Simulation summary

## wurtzite aluminum monophosphide (space group #186), +2% equibiaxial strain in (0001), other strain components zero
r2SCAN results
E(ε) − E(0): 11.04 meV/atom
⟨σ∥⟩ (tension positive): 4.182 GPa

## thorium titanate (space group #15), +1% [010] uniaxial strain, lateral dimensions fixed
PBEsol results
E(ε) − E(0): 1.008 meV/atom
applied uniaxial stress (σ > 0 for tension): 2.653 GPa

## NbTaAg2O6 (space group #146), +3% isotropic strain within the (0001) plane
MACE-MPA-0 (machine-learned potential) results
E(ε) − E(0): 14.26 meV/atom
⟨σ∥⟩ (tension positive): 5.555 GPa

## FeNi (space group #166), +1.5% equibiaxial strain in (0001), other strain components zero
EAM (force field) results
E(ε) − E(0): 5.587 meV/atom
⟨σ∥⟩ (tension positive): 5.095 GPa

## W5ZrN6 (space group #162), +0.5% uniaxial deformation along [1-100]
PET-OMAD-S (machine-learned potential) results
E(ε) − E(0): 0.321 meV/atom
applied uniaxial stress (σ > 0 for tension): 1.979 GPa

## NiPtCoFe (space group #47), -0.75% isotropic strain within the (001) plane
EAM (force field) results
E(ε) − E(0): 0.580 meV/atom
⟨σ∥⟩ (tension positive): -1.051 GPa

## ordered Hf0.875Zr0.125N (space group #187), -1% isotropic strain within the (10-10) plane
MACE-MPA-0 (machine-learned potential) results
E(ε) − E(0): 4.144 meV/atom
⟨σ∥⟩ (tension positive): -5.765 GPa

## HfCdRb2Se4 (space group #187), -0.75% isotropic strain within the (0001) plane
rev-vdW-DF2 results
E(ε) − E(0): 0.762 meV/atom
⟨σ∥⟩ (tension positive): -0.492 GPa

## AlIn3Sb2Bi2 (space group Fmm2), -2% uniaxial strain along [010]
MACE-MPA-0 (machine-learned potential) results
remark: doubtful: it relaxed to a cell whose proportions differ from the given one's by over 8%
E(ε) − E(0): 0.763 meV/atom
applied uniaxial stress (σ > 0 for tension): -0.386 GPa

## stannite copper zinc tin selenide, +4.5% isotropic strain within the (001) plane
PBE results
E(ε) − E(0): 17.53 meV/atom

## ordered SnS1.25Se0.75 (space group #8), -1% isotropic strain within the (001) plane
PBEsol results
E(ε) − E(0): 1.492 meV/atom
⟨σ∥⟩ (tension positive): -0.949 GPa

## caesium silver antimony iodide (space group #123), +3.6% isotropic strain within the (100) plane
WC results
remark: doubtful
E(ε) − E(0): 12.14 meV/atom

## InGa3Se2S2 (space group P3m1), +3% uniaxial strain along [1-100]
r²SCAN+D4 results
E(ε) − E(0): 5.958 meV/atom
applied uniaxial stress (σ > 0 for tension): 2.591 GPa

## CuGaW2O8 (space group P2), -2.4% uniaxial strain along [001]
PBEsol results
E(ε) − E(0): 4.281 meV/atom
applied uniaxial stress (σ > 0 for tension): -5.341 GPa

## ordered Sn0.5Si0.5C (space group #115), +1% isotropic strain within the (100) plane
PBEsol results
E(ε) − E(0): 3.170 meV/atom
⟨σ∥⟩ (tension positive): 3.997 GPa

## In3BiO6 (space group #146), +1.2% isotropic strain within the (11-20) plane
PBE results
E(ε) − E(0): 2.037 meV/atom
⟨σ∥⟩ (tension positive): 2.108 GPa